Simulation summary

decomposition of adsorbed Ru(CH₃C(CH₂)CH₃)F₄ into adsorbed RuF₄ and adsorbed CH₃C(CH₂)CH₃ on the Al-terminated (100) surface of RuAl | optB88-vdW//rev-vdW-DF2 (remark: this method puts whole depositions too far uphill) | ΔE of reaction with adsorbates at infinite separation 0.38 eV
bare (111) face of copper, reaction HfCpCl3 → HfCl3* + C5H5* (HfCpCl3 = trichloro(cyclopentadienyl)hafnium) at a full inhibitor layer of acetylacetone (enol) (bound by Hacac → C5H7O2* + ½ H2; 2.7 per nm²), lateral cell area: 1.48 nm² | rev-vdW-DF2//r2SCAN+rVV10 (remark: not checked against measurements; includes a rearrangement of the surface; the inhibitors move aside, over an unknown barrier) | reaction energy from the separated reactants to the adsorbed products -1.10 eV
CCHCHCCHC_ads → CHCCHCHC_ads + C_ads on TiSi₂(021) (C49 phase, Si surface termination, Miller indices for a < c < b) | RPBE//rev-vdW-DF2 (remark: not checked against measurements) | ΔE of reaction with adsorbates at infinite separation -0.05 eV
amorphous Ta2O5 with 4.7 OH per nm², carrying the product of O-H* + Ru(tmm)(CO)3 → O-Ru(CO)3(tmm·H)*, reaction Ru(CO)3(tmm·H)* + H2 → Ru(CO)2(tmm·H)(H2)* + CO, 1.27 nm² cell | optB88-vdW//r2SCAN+rVV10 (remark: not checked against measurements; one patch of a glass that a learned potential made; the slab has a lower form) | reaction energy from the separated reactants to the adsorbed products 0.73 eV | reaction energy including product desorption, relative to the separated reactants 1.04 eV | reaction energy for desorption of the gaseous product 0.31 eV
the reaction cyclo[CH(SiCl3)CHCHCHCH]* → cyclo[CH(SiCl2)CHCHCHCH]* + Cl* on Si-terminated CoSi2(111) | rev-vdW-DF2 (remark: not checked against measurements) | ΔE of reaction with adsorbates at infinite separation -0.72 eV
bare (110) face of molybdenum, reaction MoCl5 → MoCl4* + Cl* at a full inhibitor layer of trichloro(propyl)silane (bound by Si(nPr)Cl3 → SiC3H7* + 3 Cl*; 2.0 per nm²), less one molecule per cell,, lateral cell area: 1.54 nm² | r2SCAN+rVV10 (remark: not checked against measurements; the inhibitors move aside, over an unknown barrier; the reference layer relaxed to a lower form) | reaction energy from the separated reactants to the adsorbed products -5.78 eV
the reaction Al(CH3CH(CH2)CH3)2(acac)* → Al(CH3CH(CH2)CH3)(acac)* + CH3CH(CH2)CH3* on Al/Ni-terminated NiAl(110), acac: acetylacetonate | optB88-vdW//rev-vdW-DF2 (remark: this method puts whole depositions too far uphill) | ΔE of reaction with adsorbates at infinite separation -0.17 eV
surface reaction CH₃C(O)O_ads → CH₃CO_ads + O_ads on single-crystal Ir(211) | rev-vdW-DF2 (remark: not checked against measurements) | ΔE of reaction with adsorbates at infinite separation -0.07 eV
amorphous HfO₂ with 6.7 OH/nm², reaction [C11H19O2]* + HfCl4 → Cl* + [C11H19O2]HfCl3* at a full inhibitor layer of 2,2,6,6-tetramethyl-3,5-heptanedione (enol) (bound by Hthd + OH* → C11H19O2* + H2O; 1.7 per nm²), lateral cell area: 1.19 nm² | optB88-vdW//r2SCAN+rVV10 (remark: not checked against measurements; in the adsorbed product the ligand only bridges to the surface; one patch of a glass that a learned potential made) | reaction energy from the separated reactants to the adsorbed products -1.00 eV
amorphous SiO₂ with 4.1 OH/nm², reaction O-[C4H12NSi]* + Ti(NMe2)4 → O-Ti(NMe2)3* + [C4H12NSi]NMe2 (Ti(NMe2)4 = tetrakis(dimethylamido)titanium) at a full inhibitor layer of bis(dimethylamino)dimethylsilane (bound by SiMe2(NMe2)2 + H* → SiC4H12N* + C2H7N; 2.1 per nm²), lateral cell area: 1.45 nm² | rev-vdW-DF2//r2SCAN+rVV10 (remark: not checked against measurements; one patch of a glass that a learned potential made; the slab has a lower form) | reaction energy from the separated reactants to the adsorbed products 0.80 eV | reaction energy including product desorption, relative to the separated reactants -0.18 eV
reaction Si₂H₆* + Cl* → SiH₃SiH₂* + HCl* on Rh(111) precovered with 6.0 Cl per nm², simulation cell of 1.01 nm² in the surface plane | r2SCAN+rVV10//rev-vdW-DF2 (remark: not checked against measurements; it may split as it lands; a bond is so stretched that an adsorbate may be little more than its pieces; an adsorbed state may be short-lived; the slab's lower magnetic state isn't used) | ΔE of reaction with adsorbates at infinite separation -2.83 eV
W native oxide, modeled as a-WO₃ with 4.1 OH/nm², reaction MoCl5 → MoCl4* + Cl* at a full inhibitor layer of (dimethylamino)trimethylsilane (bound by SiMe3(NMe2) + H* → SiC3H9* + C2H7N; 2.7 per nm²), less one molecule per cell,, lateral cell area: 1.46 nm² | rev-vdW-DF2//r2SCAN+rVV10 (remark: not checked against measurements; one patch of a glass that a learned potential made) | reaction energy from the separated reactants to the adsorbed products -0.75 eV
the reaction N(CH3)3* + O* → CH3N(CH2)CH3* + OH* on W(110) | rev-vdW-DF2 (remark: not checked against measurements) | ΔE of reaction with adsorbates at infinite separation 0.44 eV
splitting of surface-bound CH₂CHC into surface-bound CHCHC and one hydrogen adatom on the molybdenum/silicon-terminated (110) face of tetragonal MoSi₂ | RPBE//rev-vdW-DF2 (remark: not checked against measurements) | ΔE of reaction with adsorbates at infinite separation 0.26 eV
(CH₃)₃CNH₂_ads → (CH₃)₃CNH_ads + H_ads on silicon-terminated Mo₅Si₃(110) | r2SCAN+rVV10//rev-vdW-DF2 (remark: not checked against measurements) | ΔE of reaction with adsorbates at infinite separation -0.90 eV
amorphous Al₂O₃ with 7.2 OH/nm², reaction C3H9OSi* + H2O → C3H10OSi + OH* at a full inhibitor layer of (dimethylamino)trimethylsilane (bound by SiMe3(NMe2) + H* → SiC3H9* + C2H7N; 2.7 per nm²), lateral cell area: 1.11 nm² | r2SCAN+rVV10 (remark: this method missed its lab check on layers' densities and losses; one patch of a glass that a learned potential made; other bonds change too; the slab has a lower form) | reaction energy from the separated reactants to the adsorbed products -0.20 eV | reaction energy including product desorption, relative to the separated reactants 0.65 eV | reaction energy for desorption of the gaseous product 0.85 eV
bare (0001) face of ruthenium, reaction Ru(EtCp)(NC4H4) → Ru(EtCp)* + NC4H4* (Ru(EtCp)(NC4H4) = (ethylcyclopentadienyl)(pyrrolyl)ruthenium) at a full inhibitor layer of (dimethylamino)trimethylsilane (bound by SiMe3(NMe2) → SiC5H14N* + ½ H2; 1.9 per nm²), less one molecule per cell,, lateral cell area: 1.57 nm² | r2SCAN+rVV10 (remark: not checked against measurements) | reaction energy from the separated reactants to the adsorbed products -2.34 eV
reaction Al(dmap)(CH3)2* → Al(dmap)(CH3)* + CH3* on Al-terminated θ-CuAl2(001), dmap: 1-dimethylamino-2-propoxide | optB88-vdW//rev-vdW-DF2 (remark: this method puts whole depositions too far uphill) | ΔE of reaction with adsorbates at infinite separation -0.10 eV
dissociation of adsorbed SiH₂OH into adsorbed SiH₂ and OH on the Si-terminated Mo₃Si(110) surface | optB88-vdW//rev-vdW-DF2 (remark: not checked against measurements) | ΔE of reaction with adsorbates at infinite separation 0.06 eV
dissociation of adsorbed NH₃ into adsorbed NH₂ and H on the Al/Rh-terminated RhAl(110) surface | r2SCAN+rVV10//rev-vdW-DF2 (remark: not checked against measurements) | ΔE of reaction with adsorbates at infinite separation -0.17 eV
the reaction Al(CH3)2Cl* + TiF4* → Al(CH3)2ClF* + TiF3* on Al-terminated Al3Ti(110) | r2SCAN+rVV10//rev-vdW-DF2 (remark: this method puts whole depositions too far uphill; an adsorbate has partly split; may include the slab's own magnetism) | ΔE of reaction with adsorbates at infinite separation 0.18 eV
the reaction NiO(dmap)* → NiO* + dmap* on Ni(111), dmap: 1-dimethylamino-2-propoxide | r2SCAN+rVV10//rev-vdW-DF2 (remark: this method puts whole depositions too far uphill) | ΔE of reaction with adsorbates at infinite separation 0.51 eV
formation of surface-bound Al(N(CH₃)₂)Cl and N(CH₃)₂ species from adsorbed Al(N(CH₃)₂)2Cl on the (110) face of CoAl terminated by aluminum and cobalt | RPBE//rev-vdW-DF2 (remark: this method puts whole depositions too far uphill) | ΔE of reaction with adsorbates at infinite separation 0.10 eV
O-covered TiN(111) (1 ML O in the sites the next N layer would occupy), 1/3 of the O carrying H, reaction O-H* + butanal → O-(butanal·H)*, lateral cell area: 0.93 nm² | optB88-vdW//r2SCAN+rVV10 (remark: not checked against measurements) | ΔE, separated reactants → adsorbed products, annealed surface -0.85 eV